| formula | space group | theory | remark | E_f [eV/atom] |
|---|---|---|---|---|
| Zr4HfCN4 | R3m | rSCAN | doubtful: it includes the strain energy of another functional's geometry | -1.8 |